Q: What does r²SCAN give for Pd₂Pt₅Al [I4/mmm]?
A: The bulk modulus is 234 GPa.